Calculated properties

compound & space group & case & functional & direction-averaged surface stress (tensile positive) [N/m] \\
\hline
Fe3Ir8 & C2/m & (31-2) surface, ending in Fe3Ir8 over Fe3Ir8 & DFT-r2SCAN & 3.4 \\
Sr3Se2S(10-12) & P-3m1 & outermost layer Sr3Se2S, subsurface Sr3Se2S & r²SCAN+rVV10 & 0.8 \\
calcium ethanedioate (CaC2O4) & Pmna & (001) surface, outermost layer CaO, subsurface 2 O & DFT-r2SCAN & 0.2 \\
Sr2Rh5B4(001) & Fmmm & outermost layer a half-occupied layer of Rh, subsurface Sr & DFT-r2SCAN & 0.8 \\
La(CN2)F & Cmcm & (110) surface, ending in F over La & DFT-r2SCAN & 1.1 \\
Ba3LaIr2O9 & C2/c & (110) surface, ending in Ba2O (out of Ba2Ir2O) over O, half a plane of O, 2 Ir (out of Ba2Ir2O) and 2 O & DFT-r2SCAN & 0.7 \\
FePSe(010) & P21/c & outermost layer PSe, subsurface Fe & DFT-r2SCAN & -0.4 \\
MgPd4Cu3(101) & P4/mmm & outermost layer a half-occupied layer of MgCu, subsurface 2 Pd & DFT-r2SCAN & 1.3 \\
Mn4Co3(11-20) & R-3 & outermost layer a half-occupied layer of Mn, subsurface MnCo & DFT-r2SCAN & 0.1 \\
stannite Cu2CdSiTe4(001) & I-42m & outermost layer a half-occupied layer of Cu, subsurface 2 Te & r²SCAN+rVV10 & 0.1 \\
CaLa5In3(10-11) & P-62m & outermost layer a half-occupied layer of LaIn, subsurface La and La & DFT-r2SCAN & 0.7 \\
AgCd2GaTe4(101) & I-42m & outermost layer a half-occupied layer of Ag, subsurface Te & r²SCAN+rVV10 & 0.0 \\
CuSbOSe(110) & Aem2 & outermost layer Sb, subsurface Se & DFT-r2SCAN & -0.2 \\
ζ′-Ag2Ga(10-10) & - & outermost layer a half-occupied layer of Ag2Ga, subsurface Ag & DFT-r2SCAN & 1.1 \\
CrO2F2 & P21/c & (100) surface, ending in F over F and Cr & r²SCAN+rVV10 & 0.3 \\
Sr3InO(111) & Pm-3m & outermost layer a half-occupied layer of O, subsurface Sr3In & r²SCAN+rVV10 & -0.5 \\
SrSc2Se4(100) & Pnma & outermost layer Sr, subsurface Se & r²SCAN+rVV10 & -0.1 \\
CsCl-type LiHg(110) & Pm-3m & outermost layer LiHg, subsurface LiHg & DFT-r2SCAN & 0.2 \\
Ba3Zn2P4(20-1) & C2/m & outermost layer a half-occupied layer of Ba, subsurface P & r²SCAN+rVV10 & 0.5 \\
Sc3AuGa5(10-10) & P-62m & outermost layer Sc, subsurface Ga & DFT-r2SCAN & 2.0 \\
Gd2NCl3(110) & Pbcn & outermost layer a half-occupied layer of Cl, subsurface Cl, pattern: 1 of 2 that end so & DFT-r2SCAN & 0.3 \\
γ-cupric molybdate(01-1) & - & outermost layer 3 O, subsurface 3 Mo & DFT-r2SCAN & 0.5 \\
Ca2Pt2Ga(11-1) & C2/c & outermost layer CaGa, subsurface Pt & DFT-r2SCAN & 0.9 \\
IrSn2 & Fm-3m & (110) surface, ending in IrSn2 over IrSn2 & DFT-r2SCAN & 1.8 \\